First-principles data

At the HSE06 level, interstitial W in zinc-blende AlP (space group F-43m) shows a distance from the W atom to its nearest neighbour, Al (charge +3) of 2.63 Å, a distance from the W atom to its nearest neighbour, Al (charge +2) of 2.53 Å and a distance from the W atom to its nearest neighbour, Al (charge 0) of 2.50 Å.